DFT results

## clean copper (110) surface, ordered monolayer of the phosphonic acid C10H6F17O3P (R-PO(OH)2 → RPO3H* + ½ H2, R = 1H,1H,2H,2H-perfluorodecyl), 3.19 molecules per nm², 2 per cell
r2SCAN+rVV10 on rev-vdW-DF2 geometries results
remark: not checked against measurements
work function of the uncoated surface: 4.56 eV